Relaxed structures from a DFT study of a Ge dangling bond (backed by three Ge) near the interface of GeO2 on Ge(001)

They can include metastable forms and reference structures, such as a clean host or a free molecule. Learned potentials proposed many of the starting structures, and made any amorphous part.

A reaction's end (Ge124H8NO63, net moment 1 μB), relaxed in r2SCAN:
196
Lattice="11.3532 0 0 0 11.3532 0 0.4811 -0.3806 28.5721" pbc="T T T"
O 5.002 4.84 0.108
H 4.338 9.294 0.054
O 5.778 0.604 0.572
O 3.157 2.838 0.819
O 8.572 8.239 0.789
H 11.139 5.438 1.011
Ge 7.207 1.38 1.311
Ge 2.028 7.443 1.295
Ge 9.756 9.482 1.315
Ge 1.966 1.661 1.438
Ge 4.277 4.037 1.512
Ge 10.178 4.37 1.531
Ge 3.859 9.177 1.483
Ge 7.449 7.12 1.661
Ge 8.598 11.199 2.648
Ge 0.192 8.408 2.658
Ge 3.051 11.188 2.7
Ge 0.179 2.761 2.754
Ge 5.915 2.8 2.829
Ge 2.944 5.642 2.75
Ge 5.731 8.365 2.854
Ge 8.742 5.607 3.028
Ge 10.068 1.274 4.085
Ge 1.522 9.891 4.147
Ge 4.489 1.265 4.153
Ge 1.552 4.206 4.193
Ge 7.185 9.868 4.17
Ge 7.259 4.18 4.315
Ge 4.396 6.918 4.276
Ge 10.219 7.057 4.266
Ge 3.023 2.734 5.529
Ge 8.708 2.701 5.598
Ge 2.961 8.432 5.578
Ge 8.68 8.469 5.566
Ge 0.113 11.268 5.587
Ge 0.203 5.594 5.683
Ge 5.815 5.557 5.711
Ge 5.853 11.265 5.656
Ge 1.573 1.344 6.964
Ge 10.105 4.15 7.027
Ge 7.278 7.037 7.007
Ge 4.402 9.83 7.014
Ge 10.07 9.858 7.041
Ge 7.286 1.32 7.052
Ge 4.397 4.111 7.063
Ge 1.61 7.013 7.073
Ge 2.98 -0.082 8.393
Ge 0.187 2.748 8.433
Ge 8.674 5.592 8.409
Ge 0.147 8.421 8.443
Ge 5.849 8.43 8.433
Ge 8.682 -0.085 8.486
Ge 5.848 2.721 8.458
Ge 3.014 5.573 8.483
Ge 4.392 1.311 9.844
Ge 7.268 4.181 9.832
Ge 1.593 9.842 9.827
Ge 10.135 1.336 9.872
Ge 1.579 4.151 9.895
Ge 4.468 6.994 9.87
Ge 10.075 6.994 9.859
Ge 7.239 9.852 9.885
Ge 8.708 2.796 11.238
Ge 3.041 8.453 11.243
Ge 0.203 -0.111 11.262
Ge 5.779 -0.095 11.28
Ge 3.011 2.719 11.305
Ge 5.856 5.548 11.288
Ge 11.495 5.582 11.28
Ge 8.66 8.418 11.284
Ge 7.205 1.412 12.577
Ge 1.618 7.022 12.613
Ge 1.65 1.235 12.735
Ge 4.427 4.148 12.73
Ge 10.096 4.173 12.737
Ge 7.237 6.987 12.702
Ge 10.126 9.841 12.666
Ge 4.388 9.862 12.77
Ge 8.615 -0.022 13.901
Ge 11.562 2.673 14.055
Ge 5.886 2.766 14.149
Ge 2.972 5.6 14.07
Ge 8.699 5.657 14.145
Ge 0.275 8.438 14.063
Ge 5.77 8.37 14.121
Ge 3.05 -0.092 14.335
Ge 7.349 9.799 15.301
Ge 10.046 1.275 15.378
Ge 1.635 4.087 15.448
Ge 10.265 6.992 15.473
Ge 7.247 4.261 15.555
Ge 4.251 7.042 15.602
Ge 1.535 9.799 15.74
Ge 4.968 1.508 16.083
Ge 9.211 8.881 16.552
Ge 8.96 2.991 16.738
Ge 10.858 10.777 16.73
Ge 11.407 5.299 16.822
Ge 5.588 5.517 16.922
H 5.995 2.268 17.034
Ge 3.322 3.105 16.962
Ge 6.121 10.832 17.083
O 10.117 4.186 17.294
Ge 2.836 8.327 17.289
O 4.306 4.47 17.578
H 0.649 5.695 18.15
O 8.47 8.423 18.096
O 6.299 6.461 18.246
H 7.907 0.602 18.341
O 8.529 2.291 18.316
O 10.822 0.178 18.35
O 2.456 2.523 18.399
Ge 4.554 9.589 18.429
N 7.24 -0.154 18.468
O 2.048 7.365 18.635
O 3.898 11.042 19.227
H 6.776 -0.015 19.361
O 10.661 7.353 19.541
O 6.679 3.913 19.556
Ge 9.172 8.292 19.677
O 5.347 8.686 19.744
O 1.047 9.671 19.682
Ge 8.221 3.096 19.826
Ge 6.282 7.211 19.828
Ge 0.938 7.937 19.879
Ge 11.033 10.751 19.89
Ge 2.555 2.958 20.084
O 9.562 4.109 20.265
O 3.795 4.153 20.353
O 9.633 9.823 20.409
O 1.061 3.742 20.497
O 7.877 7.5 20.523
Ge 5.461 4.386 20.751
Ge 3.926 0.2 20.886
O 11.474 0.67 20.962
O 5.611 6.101 21.021
O 2.826 1.534 21.057
O 8.006 1.883 21.069
O 5.578 0.669 21.26
Ge 10.914 3.901 21.359
O 1.299 7.555 21.549
O 3.473 10.209 21.89
Ge 6.564 1.865 22.068
O 5.87 3.47 22.187
O 10.908 5.391 22.22
Ge 11.192 1.056 22.639
O 10.602 2.694 22.574
O 5.683 8.406 22.593
Ge 0.445 6.726 22.849
O 10.024 -0.066 23.233
Ge 4.408 9.489 23.171
O 3.361 2.819 23.579
O 10.459 7.577 23.647
O 1.243 0.959 23.678
O 7.022 1.456 23.682
O 7.713 6.436 23.736
Ge 6.12 7.185 23.801
H 3.894 3.513 23.986
O 4.681 6.147 24.005
O 1.707 6.254 23.972
O 3.221 8.63 24.119
O 5.019 10.834 24.111
Ge 6.563 0.069 24.633
Ge 2.063 2.218 24.574
Ge 9.246 6.747 24.637
Ge 3.2 6.95 24.597
O 7.919 10.316 24.654
Ge 9.519 -0.304 24.897
O 0.949 3.53 24.854
O 10.035 5.269 25.15
O 6.027 8.257 25.198
O 10.498 9.777 25.559
H 9.501 0.963 25.726
O 2.774 1.509 26.004
Ge 11.245 4.316 25.984
O 8.741 7.658 26.059
O 6.409 0.683 26.266
O 3.113 6.753 26.334
O 1.713 10.162 26.5
Ge 7.096 8.038 26.552
O 10.387 3.014 26.8
O 11.795 7.716 26.934
Ge 11.528 9.437 26.9
Ge 2.646 0.152 27.079
O 0.903 5.091 27.196
O 6.393 6.626 27.296
Ge 1.74 6.631 27.446
O 6.91 9.481 27.524
O 4.195 10.789 27.464
Ge 5.934 10.961 27.55
O 8.114 4.359 27.651
Ge 9.354 3.236 28.213
Ge 6.949 5.421 28.444
O 10.802 9.928 28.419
O 1.77 0.664 28.504
O 8.605 1.661 28.513

A reaction's end (Ge124H8NO63, net moment 1 μB), relaxed in r2SCAN:
196
Lattice="11.3532 0 0 0 11.3532 0 0.4811 -0.3806 28.5721" pbc="T T T"
O 5.005 4.813 0.122
H 4.324 9.326 0.064
O 5.789 0.539 0.559
O 3.159 2.81 0.835
O 8.59 8.222 0.779
H 11.155 5.408 1.023
Ge 7.201 1.345 1.306
Ge 2.029 7.432 1.276
Ge 9.771 9.465 1.319
Ge 1.979 1.633 1.477
Ge 4.276 4.014 1.527
Ge 10.185 4.345 1.533
Ge 3.859 9.173 1.495
Ge 7.457 7.111 1.651
Ge 2.937 5.627 2.749
Ge 0.195 8.384 2.665
Ge 3.056 11.168 2.743
Ge 8.599 11.177 2.653
Ge 0.177 2.738 2.77
Ge 5.912 2.768 2.834
Ge 5.737 8.35 2.855
Ge 8.741 5.587 3.024
Ge 10.065 1.251 4.097
Ge 4.495 1.247 4.184
Ge 1.549 4.191 4.206
Ge 1.519 9.864 4.166
Ge 7.187 9.85 4.182
Ge 7.258 4.156 4.314
Ge 4.394 6.902 4.276
Ge 10.214 7.034 4.276
Ge 3.02 2.719 5.549
Ge 8.704 2.68 5.608
Ge 2.962 8.41 5.592
Ge 8.676 8.448 5.584
Ge 0.107 11.245 5.601
Ge 5.811 5.535 5.711
Ge 0.198 5.575 5.702
Ge 5.858 11.244 5.679
Ge 1.565 1.323 6.981
Ge 10.095 4.127 7.044
Ge 7.263 7.014 7.021
Ge 4.398 9.811 7.032
Ge 7.287 1.305 7.076
Ge 4.396 4.099 7.08
Ge 1.606 6.999 7.09
Ge 10.066 9.84 7.061
Ge 2.974 -0.102 8.411
Ge 8.662 5.572 8.424
Ge 8.678 -0.104 8.512
Ge 0.174 2.722 8.453
Ge 5.846 2.709 8.479
Ge 3.009 5.56 8.499
Ge 0.146 8.408 8.467
Ge 5.833 8.405 8.458
Ge 4.39 1.292 9.857
Ge 10.121 1.319 9.908
Ge 1.569 4.136 9.9
Ge 7.256 4.176 9.865
Ge 4.44 6.984 9.91
Ge 10.068 6.971 9.868
Ge 1.587 9.834 9.86
Ge 7.239 9.819 9.903
Ge 0.19 -0.13 11.303
Ge 5.777 -0.125 11.287
Ge 3.004 2.713 11.303
Ge 8.7 2.795 11.274
Ge 5.841 5.552 11.328
Ge 11.486 5.563 11.291
Ge 3.007 8.431 11.297
Ge 8.661 8.382 11.307
Ge 7.201 1.38 12.582
Ge 1.616 1.272 12.735
Ge 4.393 4.147 12.745
Ge 1.555 7.003 12.671
Ge 10.125 9.788 12.701
Ge 10.1 4.178 12.774
Ge 7.245 6.972 12.756
Ge 4.395 9.836 12.786
Ge 8.63 -0.051 13.894
Ge 5.827 2.705 14.127
Ge 11.568 2.707 14.111
Ge 2.935 5.593 14.106
Ge 8.689 5.623 14.211
Ge 5.797 8.384 14.181
Ge 11.546 8.363 14.183
Ge 2.994 -0.119 14.271
Ge 10.078 1.226 15.364
Ge 7.345 9.881 15.37
Ge 7.238 4.139 15.528
Ge 1.589 4.144 15.559
Ge 4.27 7.019 15.601
Ge 4.523 1.26 15.665
Ge 10.137 6.991 15.702
Ge 1.582 9.77 15.712
Ge 8.883 2.812 16.743
Ge 9.185 9.032 16.717
Ge 10.965 10.797 16.747
Ge 5.626 5.43 16.828
Ge 3.322 3.023 16.917
Ge 6.066 -0.171 16.951
Ge 11.28 5.237 16.994
O 10.011 4.04 17.289
Ge 2.938 8.361 17.266
O 4.497 4.23 17.507
O 6.397 6.421 18.092
O 8.388 2.05 18.283
O 8.412 9.243 18.313
O 11.041 0.211 18.372
O 2.563 2.436 18.417
H 0.429 5.483 18.399
O 1.976 7.303 18.401
Ge 4.723 9.704 18.396
O 10.555 7.717 19.184
O 3.996 11.058 19.299
O 6.784 3.892 19.53
O 1.41 9.641 19.511
Ge 0.875 7.957 19.641
O 5.565 8.69 19.617
Ge 6.456 7.163 19.671
Ge 8.259 2.949 19.771
Ge 9.116 8.713 19.844
Ge 11.486 10.785 19.866
Ge 2.683 3.006 20.06
O 9.701 3.857 20.116
O 3.877 4.267 20.227
O 8.093 7.313 20.267
O 1.187 3.769 20.502
O 10.248 9.853 20.649
Ge 5.543 4.419 20.671
H 7.931 10.868 20.686
Ge 4.013 0.232 20.945
O 5.726 6.136 20.908
H 6.843 9.644 20.924
O 0.625 0.657 20.986
N 7.826 9.898 20.974
O 3.119 1.704 21.133
O 8.016 1.838 21.109
Ge 10.99 3.81 21.292
O 1.158 7.479 21.314
O 5.666 0.576 21.43
H 8.127 9.858 21.946
O 3.463 10.281 21.959
Ge 6.571 1.911 22.107
O 5.872 3.508 22.13
O 10.838 5.311 22.13
O 10.735 2.59 22.507
Ge 11.466 1.01 22.62
O 5.654 8.46 22.582
Ge 11.721 6.697 22.672
O 10.298 -0.139 23.184
Ge 4.394 9.536 23.229
O 10.392 7.538 23.515
O 7.668 6.426 23.639
O 1.453 1.013 23.738
O 3.48 2.962 23.724
Ge 6.079 7.178 23.739
O 6.98 1.586 23.756
O 1.663 6.291 23.79
O 4.628 6.155 23.898
H 3.958 3.699 24.123
O 3.207 8.648 24.146
O 5.045 10.839 24.201
O 7.983 10.403 24.398
Ge 9.21 6.706 24.543
Ge 3.134 6.936 24.499
Ge 6.606 0.118 24.621
Ge 2.162 2.32 24.659
Ge 9.59 -0.271 24.787
O 0.966 3.574 24.865
O 9.997 5.231 25.065
O 6.023 8.22 25.16
H 9.532 1.035 25.552
O 10.383 9.787 25.627
Ge 11.2 4.324 25.961
O 8.719 7.6 25.98
O 2.811 1.638 26.133
O 3.052 6.624 26.22
O 6.549 0.625 26.291
O 1.645 10.322 26.39
Ge 7.085 7.971 26.513
O 10.367 3.004 26.776
O 0.51 7.788 26.843
Ge 11.536 9.496 26.879
Ge 2.672 0.189 27.083
O 0.778 5.147 27.204
O 6.383 6.568 27.265
Ge 1.724 6.635 27.398
O 4.219 10.765 27.368
O 6.916 9.415 27.485
Ge 5.959 10.905 27.53
O 8.116 4.334 27.661
Ge 9.36 3.21 28.212
Ge 6.947 5.396 28.445
O 10.864 9.915 28.444
O 8.611 1.635 28.52
O 1.816 0.576 28.556

A reaction's end (Ge124H8NO63, net moment 1 μB), relaxed in r2SCAN:
196
Lattice="11.3532 0 0 0 11.3532 0 0.4811 -0.3806 28.5721" pbc="T T T"
H 4.322 9.247 0.031
O 4.999 4.786 0.09
O 5.779 0.506 0.632
O 3.154 2.792 0.806
O 8.566 8.204 0.759
H 11.135 5.393 1.006
Ge 7.206 1.343 1.311
Ge 2.013 7.405 1.258
Ge 9.753 9.445 1.284
Ge 1.949 1.626 1.42
Ge 4.27 3.995 1.496
Ge 10.167 4.325 1.507
Ge 3.844 9.136 1.461
Ge 7.441 7.085 1.63
Ge 0.179 8.364 2.632
Ge 8.602 11.16 2.631
Ge 0.164 2.722 2.741
Ge 2.929 5.605 2.722
Ge 3.034 11.147 2.675
Ge 5.904 2.76 2.82
Ge 5.723 8.328 2.829
Ge 8.728 5.565 2.999
Ge 4.473 1.221 4.131
Ge 10.062 1.23 4.071
Ge 1.507 9.848 4.12
Ge 7.176 9.831 4.142
Ge 1.54 4.17 4.171
Ge 4.386 6.877 4.248
Ge 10.202 7.013 4.24
Ge 7.249 4.141 4.296
Ge 3.008 2.692 5.511
Ge 2.946 8.391 5.549
Ge 8.663 8.426 5.545
Ge 8.698 2.657 5.58
Ge 0.103 11.222 5.569
Ge 5.84 11.221 5.635
Ge 5.801 5.515 5.69
Ge 0.189 5.555 5.664
Ge 1.559 1.298 6.944
Ge 7.272 1.276 7.031
Ge 4.385 4.069 7.041
Ge 10.093 4.105 7.005
Ge 1.597 6.977 7.047
Ge 7.26 6.993 6.986
Ge 4.385 9.785 6.986
Ge 10.055 9.814 7.017
Ge 0.171 2.699 8.418
Ge 5.835 2.677 8.443
Ge 8.663 5.55 8.389
Ge 5.821 8.379 8.415
Ge 11.488 8.382 8.427
Ge 2.97 11.228 8.374
Ge 2.997 5.53 8.459
Ge 8.664 11.218 8.471
Ge 4.382 1.263 9.826
Ge 7.251 4.146 9.809
Ge 10.07 6.948 9.836
Ge 1.579 9.806 9.807
Ge 10.111 1.289 9.853
Ge 1.57 4.106 9.865
Ge 4.435 6.95 9.861
Ge 7.216 9.791 9.855
Ge 8.69 2.762 11.227
Ge 3.004 8.404 11.249
Ge 3.005 2.688 11.288
Ge 5.834 5.504 11.283
Ge 11.501 5.54 11.261
Ge 8.639 8.356 11.261
Ge 5.763 11.194 11.259
Ge 11.539 11.202 11.256
Ge 7.187 1.356 12.536
Ge 1.59 6.968 12.635
Ge 10.108 9.772 12.625
Ge 1.617 1.229 12.698
Ge 4.408 4.113 12.735
Ge 10.102 4.137 12.709
Ge 7.22 6.933 12.694
Ge 4.375 9.8 12.75
Ge 8.631 -0.055 13.849
Ge 5.83 2.643 14.141
Ge 11.569 2.679 14.078
Ge 3.019 5.619 14.122
Ge 8.662 5.556 14.14
Ge 5.749 8.291 14.138
Ge 11.553 8.362 14.086
Ge 2.934 -0.19 14.261
Ge 7.325 9.793 15.216
Ge 10.066 1.226 15.343
Ge 1.623 4.132 15.479
Ge 7.249 4.1 15.524
Ge 10.151 6.935 15.534
Ge 4.459 1.195 15.651
Ge 4.193 7.131 15.712
Ge 1.597 9.626 15.689
Ge 9.183 8.943 16.528
Ge 10.951 10.728 16.653
Ge 6.16 -0.177 16.8
Ge 8.972 2.86 16.819
Ge 5.633 5.438 16.82
Ge 3.315 3.024 16.913
Ge 11.348 5.283 16.893
H 7.175 0.874 17.251
O 10.142 4.058 17.337
O 4.498 4.224 17.496
Ge 3.07 8.665 17.673
O 6.628 6.123 18.137
O 8.315 8.98 18.084
H 0.556 5.727 18.228
O 10.894 0.172 18.263
O 8.54 2.115 18.387
O 2.498 2.485 18.395
O 1.981 7.543 18.648
Ge 5.832 10.099 18.956
O 5.39 8.394 19.237
O 10.539 7.873 19.272
O 4.401 11.061 19.44
O 6.663 3.702 19.595
Ge 6.468 7.055 19.611
Ge 8.988 8.769 19.702
Ge 0.83 8.159 19.822
O 1.213 9.887 19.805
Ge 8.238 2.964 19.874
Ge 11.173 10.937 19.876
Ge 2.572 2.962 20.071
O 9.571 4.011 20.244
N 7.235 10.156 20.206
H 7.636 -0.272 20.346
O 3.839 4.12 20.371
O 8.002 7.463 20.363
O 1.103 3.787 20.496
O 9.808 10.076 20.566
Ge 5.508 4.367 20.746
O 11.446 0.946 20.91
O 5.706 6.089 20.872
Ge 4.006 0.272 21.035
O 2.801 1.512 21.015
H 6.872 9.856 21.112
O 8.009 1.84 21.212
Ge 10.934 3.928 21.338
O 1.124 7.702 21.49
O 5.538 0.774 21.711
O 3.477 10.291 22.015
O 10.851 5.478 22.08
Ge 6.611 2.012 22.273
O 5.954 3.629 22.279
Ge 11.215 1.156 22.634
O 5.67 8.505 22.596
O 10.664 2.813 22.654
Ge 11.724 6.794 22.772
O 10.061 0.012 23.216
Ge 4.407 9.559 23.289
O 3.394 2.85 23.569
O 10.401 7.594 23.64
O 1.268 1.009 23.669
O 7.679 6.446 23.679
Ge 6.095 7.206 23.744
O 1.674 6.299 23.843
O 7.039 1.627 23.904
H 3.886 3.595 23.936
O 4.641 6.18 23.888
O 3.22 8.657 24.191
O 5.026 10.85 24.299
Ge 3.157 6.945 24.53
Ge 2.097 2.256 24.573
Ge 9.207 6.728 24.604
O 7.919 10.398 24.607
Ge 6.573 0.158 24.73
Ge 9.534 -0.258 24.871
O 1.019 3.588 24.892
O 10.008 5.239 25.077
O 6.004 8.227 25.178
O 10.451 9.782 25.545
H 9.535 0.994 25.721
O 2.82 1.53 25.991
Ge 11.209 4.313 25.959
O 8.704 7.612 26.043
O 3.07 6.627 26.251
O 6.45 0.689 26.39
O 1.682 10.223 26.429
Ge 7.059 7.99 26.535
O 10.362 2.99 26.756
O 0.477 7.74 26.844
Ge 11.526 9.453 26.853
Ge 2.644 0.171 27.057
O 0.786 5.118 27.215
O 6.354 6.577 27.273
Ge 1.718 6.613 27.397
O 6.878 9.429 27.512
O 4.17 10.781 27.491
O 8.108 4.331 27.624
Ge 5.913 10.912 27.596
Ge 9.341 3.198 28.183
Ge 6.934 5.381 28.419
O 10.82 9.895 28.399
O 1.746 0.669 28.475
O 8.582 1.628 28.5

A reaction's end (Ge124H8NO63, net moment 1 μB), relaxed in r2SCAN:
196
Lattice="11.3532 0 0 0 11.3532 0 0.4811 -0.3806 28.5721" pbc="T T T"
O 4.991 4.825 0.115
H 4.332 9.29 0.053
O 5.783 0.553 0.575
O 3.142 2.823 0.828
O 8.567 8.227 0.785
H 11.134 5.426 1.028
Ge 7.196 1.359 1.308
Ge 2.017 7.43 1.279
Ge 9.753 9.469 1.31
Ge 1.955 1.644 1.452
Ge 4.264 4.023 1.517
Ge 10.167 4.355 1.527
Ge 3.848 9.167 1.48
Ge 7.44 7.11 1.655
Ge 8.59 11.185 2.646
Ge 2.928 5.632 2.747
Ge 0.182 8.391 2.654
Ge 3.04 11.173 2.709
Ge 0.163 2.748 2.757
Ge 5.901 2.781 2.828
Ge 5.72 8.354 2.851
Ge 8.728 5.593 3.023
Ge 10.052 1.261 4.087
Ge 1.506 9.876 4.147
Ge 4.474 1.253 4.159
Ge 1.534 4.197 4.193
Ge 7.172 9.858 4.167
Ge 7.242 4.167 4.311
Ge 4.381 6.908 4.272
Ge 10.201 7.044 4.264
Ge 3.004 2.725 5.53
Ge 8.69 2.689 5.598
Ge 2.945 8.422 5.577
Ge 8.661 8.457 5.565
Ge 0.095 11.255 5.587
Ge 5.796 5.545 5.707
Ge 0.184 5.583 5.685
Ge 5.838 11.253 5.657
Ge 1.551 1.334 6.965
Ge 10.082 4.139 7.028
Ge 7.253 7.029 7.007
Ge 4.383 9.822 7.015
Ge 10.049 9.848 7.041
Ge 7.267 1.311 7.055
Ge 4.378 4.104 7.062
Ge 1.59 7.007 7.071
Ge 2.959 -0.089 8.392
Ge 0.161 2.735 8.435
Ge 8.649 5.584 8.407
Ge 5.823 8.421 8.44
Ge 11.48 8.413 8.444
Ge 8.658 -0.097 8.489
Ge 5.827 2.713 8.459
Ge 2.993 5.567 8.478
Ge 4.37 1.304 9.844
Ge 7.241 4.18 9.834
Ge 1.569 9.84 9.828
Ge 10.102 1.326 9.877
Ge 1.555 4.148 9.886
Ge 4.431 6.991 9.877
Ge 10.053 6.985 9.855
Ge 7.219 9.838 9.892
Ge 8.681 2.797 11.242
Ge 5.755 -0.104 11.279
Ge 11.527 -0.12 11.265
Ge 2.988 2.725 11.294
Ge 5.827 5.553 11.291
Ge 11.472 5.575 11.275
Ge 2.999 8.441 11.254
Ge 8.644 8.402 11.291
Ge 7.176 1.41 12.574
Ge 1.561 7.02 12.635
Ge 1.593 1.266 12.708
Ge 4.389 4.161 12.728
Ge 10.082 4.171 12.736
Ge 7.223 6.975 12.714
Ge 10.111 9.819 12.676
Ge 4.361 9.845 12.76
Ge 8.607 -0.023 13.875
Ge 5.817 2.742 14.14
Ge 11.537 2.69 14.079
Ge 2.933 5.611 14.08
Ge 5.757 8.374 14.132
Ge 11.568 8.403 14.131
Ge 8.672 5.621 14.154
Ge 2.962 -0.114 14.26
Ge 7.309 9.862 15.296
Ge 10.032 1.254 15.374
Ge 1.579 4.135 15.49
Ge 7.228 4.202 15.542
Ge 4.492 1.266 15.64
Ge 4.237 7.049 15.598
Ge 10.168 6.982 15.572
Ge 1.543 9.794 15.738
Ge 9.157 8.965 16.578
Ge 10.877 10.791 16.742
Ge 8.88 2.888 16.758
Ge 6.031 -0.214 16.883
Ge 3.288 3.048 16.898
Ge 11.31 5.267 16.907
Ge 5.616 5.515 16.86
O 10.012 4.126 17.278
Ge 2.942 8.405 17.292
O 4.515 4.234 17.447
O 6.247 6.508 18.197
O 8.387 8.852 18.185
O 8.35 2.197 18.309
H 0.539 5.577 18.266
O 10.807 0.188 18.369
O 2.558 2.504 18.427
H 5.657 2.727 18.402
Ge 4.723 9.718 18.426
O 2.082 7.392 18.554
H 4.76 1.417 18.815
H 6.367 1.401 19.04
N 5.546 1.995 19.096
O 10.657 7.486 19.305
O 3.914 11.014 19.335
O 1.11 9.7 19.611
O 7.069 4.262 19.709
Ge 9.195 8.412 19.669
O 5.522 8.768 19.695
Ge 8.356 3.066 19.832
Ge 6.349 7.225 19.8
Ge 0.944 7.968 19.773
Ge 11.115 10.782 19.908
Ge 2.763 3.013 20.095
O 9.908 3.791 20.072
O 3.961 4.274 20.209
O 7.97 7.475 20.459
O 9.745 9.851 20.516
O 1.32 3.822 20.628
Ge 5.616 4.425 20.719
Ge 4.006 0.19 20.995
O 11.634 0.665 20.992
O 5.667 6.161 21.024
O 3.023 1.619 21.111
O 8.034 1.892 21.089
Ge 11.094 3.841 21.343
O 5.653 0.463 21.537
O 1.211 7.568 21.454
O 3.427 10.243 21.994
Ge 6.583 1.843 22.073
O 5.861 3.437 22.137
O 10.866 5.384 22.088
O 10.753 2.689 22.602
O 5.643 8.437 22.597
Ge 11.315 1.04 22.671
Ge 0.397 6.71 22.763
O 10.12 -0.069 23.235
Ge 4.393 9.51 23.249
O 10.415 7.546 23.581
O 1.353 0.963 23.727
O 7.024 1.517 23.722
O 3.424 2.877 23.653
O 7.679 6.412 23.679
Ge 6.086 7.166 23.749
O 4.646 6.124 23.943
O 1.678 6.249 23.867
H 3.931 3.595 24.052
O 3.204 8.615 24.166
O 5.008 10.807 24.254
Ge 3.163 6.913 24.546
Ge 6.57 0.107 24.641
Ge 2.121 2.256 24.624
Ge 9.211 6.715 24.582
O 7.925 10.347 24.597
Ge 9.529 -0.299 24.874
O 0.981 3.55 24.888
O 10.023 5.239 25.079
O 6.007 8.204 25.174
O 10.448 9.757 25.577
H 9.516 0.971 25.698
Ge 11.212 4.31 25.971
O 8.716 7.606 26.019
O 2.807 1.567 26.076
O 6.455 0.686 26.295
O 3.069 6.631 26.273
O 1.681 10.231 26.448
Ge 7.076 8.002 26.522
O 10.356 3.002 26.779
O 0.475 7.741 26.891
Ge 11.53 9.456 26.884
Ge 2.655 0.165 27.087
O 0.802 5.11 27.221
O 6.371 6.608 27.298
Ge 1.722 6.612 27.421
O 6.899 9.451 27.488
O 4.196 10.777 27.46
Ge 5.938 10.939 27.539
O 8.102 4.349 27.651
Ge 9.342 3.223 28.205
Ge 6.935 5.407 28.443
O 10.822 9.914 28.424
O 1.77 0.626 28.525
O 8.596 1.649 28.518
